First-principles data

H diffusion along the Σ5 (210)[001] symmetric tilt grain boundary in fcc Ir by RPBE (remark: the same calculation in r2SCAN missed its lab check) => energy of the substitutional H above the most stable state of H there 0.86 eV, energy of the interstitial H above the most stable state of H there 0.00 eV